| Formula | Symmetry | System | Functional | Remark | Result |
|---|---|---|---|---|---|
| α-cristobalite SiO2(101) with 4.9 single silanols per nm² | - | reaction O-InMe2* + H2O2 → O-InMe(OMe)* + H2O (oxidant's insertion; following O-H* + InMe3 → O-InMe2* + CH4; the grafted In is bonded to one O and one OH of the surface), 1.63 nm² cell | HSE06-D3(BJ)//r²SCAN+rVV10 with a CCSD(T) cluster correction | not checked against measurements; other bonds change too | reaction energy with reactants and products at infinite separation -2.85 eV; reaction energy from isolated reactants to adsorbed products (before desorption) -3.37 eV; energy required to desorb the gaseous product 0.52 eV |
| aqueous cleavage of the Si-Sb bond of SiF3-SbH2 (a cluster model of antimony-doped silicon) by HF | - | microsolvated by 3 extra waters, 1 mol/L etchant, associative route | ωB97M-V/SMD//B3LYP-D4 | this method missed its lab check | electronic energy ΔE of the product complex referenced to the free reactants -119.0 kJ/mol |
| uncovered ($\bar{1}$11) face of HfO$_2$ in the monoclinic phase | - | one impact of a neutral 50 eV Kr atom, θ = 0°, aim point 0.1 Å from the topmost Hf atom, impact parameters 1.69 Å to O at the top and 0.10 Å to Hf at 0.9 Å below the top, T = 0 K, depth positive below the host's topmost atom and negative above | r²SCAN molecular dynamics | one trajectory, not a mean | kinetic energy of the target slab 40.2 fs into the simulation 33.82 eV; kinetic energy of the target slab 55.8 fs into the simulation 31.25 eV; kinetic energy of the target slab 70.2 fs into the simulation 23.08 eV; kinetic energy of the target slab 83.5 fs into the simulation 19.81 eV; kinetic energy of the target slab 125.4 fs into the simulation 13.76 eV; kinetic energy of the target slab 459.2 fs into the simulation 10.79 eV |
| Si$_2$Cl$_6$(ads) → 2 SiCl$_3$(ads) on NbSi$_2$(10$\bar{1}$2) (Si-terminated) with a preadsorbed Si coverage of 13.7 nm⁻² | - | slab area 1.53 × 10⁻¹⁴ cm² per cell | rev-vdW-DF2 | the layer has a lower arrangement that the search missed; DFT didn't follow the whole path | length of the breaking Si-Si bond at the TS 2.82 angstrom; magnitude of the imaginary frequency at the transition state in the rigid-slab approximation 79 cm-1; Bader charge on the adsorbate in the transition state (net) -0.61 e; zero-point energy correction to the forward activation energy -0.04 eV |
| a shorted capacitor of wurtzite Al0.67Sc0.33N (0001) between Ti-ended TiN(111) electrodes | - | 8 cation planes thick, ordered alloy with zigzag chains of the rarer cation, rock-salt TiN strained to fit the film, abrupt single-domain model, with Al in place of all the outermost cations at its top interface, polarized away from the top interface, at the interface that the polarization points toward | r²SCAN+rVV10 | not checked against measurements; the electrode is strained by up to 5.6% | interfacial separation (outermost film cations to first electrode plane) 2.61 angstrom; buckling of the first electrode layer 0.21 angstrom; σ$_{Bader}$ (electrode half next to the interface) -0.07 e/nm²; avg. Bader charge, outermost film N -2.23 e; furthest extent of the film's nitrogen beyond its last cation layer towards the electrode -0.52 angstrom |
| α-Al2O3 | R-3c | F on O's site next to Zr on Al's site, in its lowest form at each charge | DFT-HSE06 | the spin is unsure; the supercell may bias an open shell's anisotropy; not checked against measurements | CTL (+1/0) referenced to the valence band edge, cell volume changed hydrostatically by -1.5% 6.594 eV; CTL (+1/0) referenced to the valence band edge, cell volume changed hydrostatically by +1.5% 6.431 eV; thermodynamic transition level ε(+1/0) relative to the valence band maximum under -2% biaxial strain in the (001) plane 6.359 eV; Fermi level above E$_V$ at which the stable charge state changes between +1 and 0, for the lowest-energy defect orientation at -1% strain under uniaxial stress along [100] 6.462 eV; Fermi level above E$_V$ at which the stable charge state changes between +1 and 0, for the lowest-energy defect orientation at +1% strain under uniaxial stress along [100] 6.434 eV |
| isolated neutral La–Re atom pair | - | most stable electronic state found, E = 0 for the dissociated atoms | scalar-relativistic MP2 | not checked against measurements; less sure, as one determinant describes the pair poorly | interaction potential at an internuclear distance of 1 Å 312.2 eV |
| reaction HfCp(NH)Cl3* → Hf(HCl)CpNCl2* on Hf/N-terminated HfN(100) | - | - | harmonic transition-state theory on r²SCAN+rVV10//rev-vdW-DF2 | the same calculation in rev-vdW-DF2 missed its lab check on barriers; probably too high; no saddle, and the path may rise further | 200 °C forward rate constant, log10(k/s⁻¹) -19.2; 300 °C forward rate constant, log10(k/s⁻¹) -13.2; 400 °C forward rate constant, log10(k/s⁻¹) -9.0 |
| c-boron nitride | - | Mn substitutional on B, charge +2, spin 1, about Td symmetry, nucleus: N with 3 B at 1.58 Å and 1 Mn at 1.73 Å, 1.73 Å from the atom with the most spin, mean of 4 alike | PBEsol on HSE06 geometries | - | isotropic hyperfine parameter A$_{iso}$ of ¹⁴N -2.10 MHz; axial part b of the ¹⁴N hyperfine interaction (A∥ = a$_{iso}$ + 2b) -1.28 MHz; C$_Q$(¹⁴N) 0.68 MHz; Voronoi atomic spin population ρ 0.006 electrons |
| β-Si$_3$N$_4$(0001) with surface densities of 6.0 nm⁻² for NH$_2$ and 6.0 nm⁻² for NH | - | band of the Si-N stretch of NH2 bonded to Mo and Si (one mode per cell) at the reacting site after the step Mo(CO)6 → Mo(CO)5* + CO, computational cell 1.5 nm² in area | r²SCAN+rVV10 | not checked against measurements; the product may have lower forms | infrared intensity per cell for polarization perpendicular to the surface 60 km/mol |
| amorphous indium zinc oxide with an atomic In:Zn ratio of 2:1 | - | O atom (bonded to 2 In and 2 Zn; 2.64 Å from the defect) at interstitial H (charge -1; as H on metal; nearest metals Zn at 1.8 Å, In at 1.9 Å, Zn at 2.3 Å, Zn at 2.9 Å and In at 3.5 Å) | HSE06 on r²SCAN geometries | such values missed their lab check; a learned potential made the glass; usually not the lowest form at this charge | electric quadrupole coupling constant C_Q of the O-17 nucleus 1.62 MHz |
| V_O + 2H defect close to the HfSiO$_4$/Si(001) interface | - | 0.4 Å deep in a-HfSiO$_4$ from interface 1 (top (001) surface of Si) | DFT-HSE06 | one site in one model; a lower structure may be missing; its depth differs with its charge; not checked against measurements | passivation energy gain relative to 2 free H atoms (positive = bound), for charge +2 both with and without the added atoms 5.53 eV |
| amorphous InGaZnO_x (In/Ga/Zn molar ratio 1/4/1) | - | In atom (bonded to 6 O; 2.58 Å from the defect) at an O vacancy holding two H (charge +2; as one H on metal and a hydroxyl; the missing O was bonded to 3 Ga; nearest metals Ga at 1.5 Å, Zn at 2.9 Å, Ga at 3.0 Å, Ga at 3.0 Å and Ga at 3.0 Å) | DFT-r2SCAN | such values missed their lab check, which had only other elements; a learned potential made the glass; includes a lasting rearrangement of the glass; the sign means little, as η is near 1 | ¹¹⁵In nuclear quadrupole coupling constant (C_Q) -164 MHz; electric-field-gradient (EFG) asymmetry η 0.97 |
| hydroxylated wurtzite ZnO(10-10), with 3.0 terminal OH, 3.0 bridging OH and 3.0 H2O per nm² | - | Sn atom (in C6H18N3Sn; bonded to 3 N, and to 2 O of the surface) of the adsorbed product of the step O-H* + Sn(NMe2)4 → O-Sn(NMe2)3* + HNMe2, coverage 0.75 per nm² | r²SCAN+rVV10 | the product may have lower forms | shortest Sn–N bond length 2.03 angstrom; length of the longest tin–nitrogen bond 2.12 angstrom; length of the shortest bond from tin to surface oxygen 2.04 angstrom; longest Sn–O bond length to the surface 2.18 angstrom; height z (z = 0 at the top heavy atom of the adsorbate-free surface) 1.5 angstrom |
| SiH$_3$SiH$_2$SiH$_2$ on the Si-terminated TiSi$_2$(111) slab (Strukturbericht C54, initial I adatom density 5.9 per nm²) | - | slab area 1.36 × 10⁻¹⁴ cm² per cell | optB88-vdW//rev-vdW-DF2 | the same calculation in rev-vdW-DF2 missed its lab check on clean surfaces; the surface itself rearranges; an adsorbed state may be short-lived; the layer has a lower arrangement that the search missed | formation energy relative to SiH$_4$(g) and H$_2$(g) -0.45 eV; change in adsorption energy relative to the clean surface (positive = weaker binding) 0.16 eV |
| gaseous AlMe(AsH3) | - | name: (arsine)(methyl)aluminium | binary-encounter-Bethe (BEB) theory on Hartree-Fock orbitals with an ωB97M-V threshold | this method missed its lab check | peak total electron-impact ionisation cross-section 12.6 Å² |